According to HSE, rhombohedral ordered Hg0.2Cd0.8S (space group R3m, No. 160) has a calculated min. direct gap of 1.50 eV, a calculated SOC-corrected band gap of 1.49 eV, a density ρ of 5.26 g/cc and an energy relative to competing phases of 3 meV atom⁻¹. Measurements on Hg0.2Cd0.8S (phase not stated) find a density of 5.492 g/cm³ (orthorhombic, X-ray density from lattice parameters).